Calculations on the P21/c monoclinic phase of Hf0.5Zr0.5O2 with Sr dopants at 6.25% of cation sites and charge-neutralizing O vacancies at 3.12% of sites (stress-free, one quasi-random Hf15Zr15Sr2O62 cell) with HSE06 on r²SCAN+rVV10 geometries (remark: not checked against measurements) yield a calculated band gap (counting any defect levels) of 5.31 eV. Calculations on Zn0.67Mg0.33O, layered hexagonal, buckling suppressed by constraint, Y dopant on 4.17% and compensating V_cation on 2.08% of cation sites (stress-free, one quasi-random Zn29Mg16Y2O48 cell) with HSE06 on r²SCAN+rVV10 geometries (remark: this method missed its lab check) yield a calculated band gap (counting any defect levels) of 3.20 eV. Calculations on ZrO2:(Gd,F) in the polar Pca2₁ phase, 6.25% cation-site Gd and 3.12% anion-site F (stress-free, one quasi-random Zr30Gd2O62F2 cell, uniform polarization reversal with the polar and spacer layers swapping roles) with HSE06 on r²SCAN+rVV10 geometries (remark: 4f levels left out) yield a calculated band gap (at the transition state) of 5.75 eV. With DFT (r2SCAN), we obtain for Y-substituted wurtzite Al0.75Sc0.25N (16.7% cation-site substitution) ((0001) film at -3% biaxial strain, one quasi-random Al28Sc12Y8N48 cell) (remark: the same calculation in HSE06 missed its lab check) a calculated band gap (counting any defect levels) of 3.45 eV. Calculations on Hf0.5Zr0.5O2, polar orthorhombic phase (Pca21) ((111) film at -1% biaxial strain, one quasi-random Hf16Zr16O64 cell) with r²SCAN+rVV10 (remark: not checked against measurements) yield a calculated band gap of 4.60 eV. With r²SCAN+rVV10, we obtain for monoclinic (P21/c) ZrO2 with N on 3.12% of the anion sites and H on 3.12% of the anion sites (stress-free, Zr32O60N2H2 cell) (remark: not checked against measurements) a calculated band gap (counting any defect levels) of 3.81 eV. Calculations on (Y, Ta) co-doped monoclinic HfO2 (P21/c) with 6.25% Y and 6.25% Ta on the cation sites (clamped to the polar phase's (001) plane at +2% biaxial strain, in its own lowest orientation, one quasi-random Hf28Y2Ta2O64 cell) with HSE06 on r²SCAN+rVV10 geometries (remark: not checked against measurements) yield a calculated band gap (counting any defect levels) of 5.19 eV. With HSE06 on r²SCAN+rVV10 geometries, we obtain for P21/c Hf0.5Zr0.5O2 with 6.25% of the cations replaced by Ce (clamped to the polar phase's (001) plane at -3% biaxial strain, in its own lowest orientation, one quasi-random Hf15Zr15Ce2O64 cell) (remark: not checked against measurements) a calculated band gap (counting any defect levels) of 4.38 eV. Calculations on Ca+Hf co-substituted AlN in the zinc blende structure (cation site fractions: Ca 8.33%, Hf 8.33%) (stress-free, one quasi-random Al40Ca4Hf4N48 cell) with DFT-LDA (remark: the same calculation in HSE06 missed its lab check) yield a calculated band gap (counting any defect levels) of 1.93 eV. With DFT (PBEsol), we obtain for Hf0.5Zr0.5O2 in the monoclinic P21/c structure with 1.56% O-site vacancies, uncompensated (clamped to the polar phase's (111) plane at +2% biaxial strain, in its own lowest orientation, one quasi-random Hf16Zr16O63 cell) (remark: not checked against measurements) a calculated band gap (counting any defect levels) of 1.47 eV. Calculations on orthorhombic Pca21 ZrO2 in which Y takes 12.5% of the metal sites by filling one adjacent metal plane after another normal to the a axis and 3.12% of the O atoms are removed to balance the charge (stress-free, Zr28Y4O62 cell) with DFT (r2SCAN) (remark: not checked against measurements; the polar phase is strongly distorted) yield a calculated band gap (counting any defect levels) of 4.26 eV. With HSE06 on r²SCAN+rVV10 geometries, we obtain for Lu/Ta co-substituted Pca2₁ HfO2 (Lu on 3.12% of cation sites, Ta on 3.12% of cation sites) (stress-free, one quasi-random Hf30LuTaO64 cell, uniform polarization reversal with oxygen crossing the cation planes, through Pbcm) a calculated band gap (at the transition state) of 5.41 eV. Calculations on P42/nmc ZrO2 containing 6.25% uncompensated V_O per O site (stress-free, Zr32O60 cell) with hybrid DFT (HSE06) (remark: not checked against measurements) yield a calculated band gap (counting any defect levels) of 1.56 eV. With DFT (PBEsol), we obtain for wurtzite AlN with Ca on 8.33% of the cation sites and Ti on 8.33% of the cation sites ((0001) film at +1% biaxial strain, one quasi-random Al40Ca4Ti4N48 cell) (remark: the same calculation in HSE06 missed its lab check) a calculated band gap (counting any defect levels) of 1.72 eV. With HSE06 on r²SCAN+rVV10 geometries, we obtain for Pca2₁ HfO2 with 3.12% Be on cation sites, compensated by vacancies on 1.56% of O sites ((001) film at 0% biaxial strain, one quasi-random Hf31BeO63 cell) (remark: not checked against measurements) a calculated band gap (counting any defect levels) of 5.43 eV. Calculations on the anatase modification of TiO2 ((001) film clamped to the lattice of CaRuO3, space group I41/amd) with HSE06 on r²SCAN+rVV10 geometries (remark: not checked against measurements) yield a calculated band gap of 3.58 eV. With DFT (r2SCAN), we obtain for antipolar orthorhombic (Pbca) Hf0.5Zr0.5O2 with Lu on 12.5% of the cation sites and compensating vacancies on 3.12% of the O sites (stress-free, one quasi-random Hf14Zr14Lu4O62 cell) (remark: not checked against measurements) a calculated band gap (counting any defect levels) of 4.26 eV. Calculations on Ga-substituted wurtzite Al0.67Sc0.33N (50% cation-site substitution) (stress-free, one quasi-random Ga24Sc16Al8N48 cell) with HSE06 on r²SCAN+rVV10 geometries (remark: this method missed its lab check) yield a calculated band gap (counting any defect levels) of 4.02 eV. Calculations on the ilmenite polymorph of LaYbO3 (stress-free, space group R-3) with HSE06 on r²SCAN+rVV10 geometries (remark: not checked against measurements; the ilmenite-type cell's phonons weren't tested; 4f levels left out) yield a calculated band gap of 5.50 eV. With DFT-LDA, we obtain for Al0.67Sc0.33N in the sodium chloride structure with Mg occupying 18.8% of the cation positions and 6.25% of the N positions left vacant to balance the charge (stress-free, one quasi-random Al23Sc16Mg9N45 cell) (remark: the same calculation in HSE06 missed its lab check) a calculated band gap (counting any defect levels) of 0.98 eV. With DD-PBE0 on r²SCAN+rVV10 geometries, we obtain for Ruddlesden-Popper Sr2TiO4 with 2 Sn for Ti in 4 formula units (lowest arrangement found, stress-free, space group Cmmm) (remark: not checked against measurements; its symmetry isn't settled) a calculated band gap of 5.49 eV. With DFT (r2SCAN), we obtain for cation-deficient wurtzite Al0.67Sc0.33N with 6.25% of cation sites vacant to compensate Ti on 18.8% of cation sites (stress-free, one quasi-random Al20Sc16Ti9N48 cell) (remark: the same calculation in HSE06 missed its lab check) a calculated band gap (counting any defect levels) of 1.59 eV. Calculations on the P21/c monoclinic phase of Hf0.5Zr0.5O2 with Ba dopants at 3.12% of cation sites and charge-neutralizing O vacancies at 1.56% of sites (clamped to the polar phase's (111) plane at -1% biaxial strain, in its own lowest orientation, one quasi-random Zr16Hf15BaO63 cell) with HSE06 on r²SCAN+rVV10 geometries (remark: not checked against measurements; the monoclinic phase is strongly distorted) yield a calculated band gap (counting any defect levels) of 5.62 eV. Calculations on Y-substituted wurtzite AlN (16.7% cation-site substitution) ((0001) film at +2% biaxial strain, one quasi-random Al40Y8N48 cell, uniform polarization reversal through the layered hexagonal structure) with HSE06 on r²SCAN+rVV10 geometries yield a calculated band gap (at the transition state) of 3.17 eV.